DFT results

With DFT-PBEsol, we obtain for N-site O (site 4 of 4) in tantalum niobium nitride (TaNb2N3) (Imm2, no. 44) (1 of 12 replaced) a DOS near EF (about ±0.4 eV) of 0.129 states/eV per atom.
Calculations on As-site Pb (next to 6 Hf) in ordered Hf1.5Zr0.5BiAs (P3m1, no. 156) (1 of 8 replaced) with OFR2 yield a DOS near EF (about ±0.4 eV) of 0.380 states/eV per atom.
Calculations on MnPd4Cu4 intermetallic (I4/mmm, no. 139) with DFT-r2SCAN yield a DOS near EF (about ±0.4 eV) of 0.389 states/eV per atom, a spin polarization P close to the Fermi level of -6.46 % and a maximum local spin moment of 4.074 μ_B.
Calculations on Ni2ZnSn3Pb intermetallic (Cm, no. 8) with r2SCAN+rVV10 yield a DOS near EF (about ±0.4 eV) of 0.373 states/eV per atom and a mixing energy relative to Ni2ZnSn4 and Ni2ZnPb4 in the R-3m structure of 11.14 meV atom⁻¹.